Computed values

With HSE06 hybrid DFT, we obtain for a fluorine substitutional on sulfur (F_{S}) in trigonal Hf2N2S (P-3m1) a (0/+) donor level above the valence band of 1.75 eV and a (0/+) donor level below the conduction band of 0.01 eV.
Calculations on Li on Zn's site in MgZn3O4 (Pmn21) (site 4b at 0.25 0.33 0.5, in the growth that favours it most) with r2SCAN with HSE06 band edges (remark: further charges may be stable) yield an energy of defect formation with the Fermi level at the gap centre of 0.84 eV.